DFT results

Formula & Symmetry & Case & expt. & Theory & Computed electronic band gap [eV] \\
\hline
NbSi2C3 & #44 & (100) surface plane, 9.4 Å film & - & HSE06 hybrid DFT & 0.0 \\
LaB2 & P6/mmm & - & - & r2SCAN meta-GGA & 0.0 \\
SrPdAuAs2 & - & (100)-oriented slab, about 9 Å thick (on the ordered crystal's own axes), with Cd for the outermost Au & - & HISS+SOC & 0.0 \\
ZrAgAl & - & (100)-oriented slab, about 11 Å thick, with Pd for the outermost Ag & - & HISS & 0.0 \\
LaTaGe & - & (100) film, about 8 Å thick (on the ordered crystal's own axes), with Ce for the outermost La & - & r2SCAN meta-GGA & 0.0 \\
PbCdSnTe3 & #44 & (010) surface plane, 12.6 Å film & - & r²SCAN+SOC & 0.0 \\
Ag3Al5 & #8 & (010) surface plane, 7.3 Å film & - & HSE06 hybrid DFT & 0.0 \\
BaSr2Pb2Nb4O15 & #156 & - & - & HSE06 hybrid DFT & 4.2 \\
LiCaGaN2 & #14 & (010) surface plane, 6.9 Å film & - & DFT (PBEsol) & 1.7 \\
Cd2OSe & #36 & (100) surface plane, 5.6 Å film & - & HSE06 hybrid DFT & 1.7 \\
In5GaAs2Sb4 & #5 & (100) surface plane, 13.4 Å film & - & r2SCAN meta-GGA & 0.5 \\
CsAc2F7 & #65 & (100) surface plane, 7.8 Å film & - & HSE06 hybrid DFT & 7.4 \\
SrZrSe3 & Pnma & - & - & sX-LDA & 0.6 \\
ordered BaHf0.5Zr0.5S3 & #99 & - & - & GW (G0W0 from r²SCAN) & 1.5 \\
ordered Hf0.5Ti0.5VO4 & - & (100)-oriented slab, about 10 Å thick (on the ordered crystal's own axes) & - & DFT (PBEsol) & 0.0 \\
PdSn & #194 & (10-10) surface plane, 3.5 Å film & bulk PdSn (B31, Pnma): band gap 0 eV (a metal, no gap) & HSE06 hybrid DFT & 0.0 \\